TaNb4N5 (space group P-6m2, #187), neutral antisite Nb on the Ta sublattice, supercell size: 40 atoms, reference: pure elements
functional: PBEsol
formation energy: 0.01 eV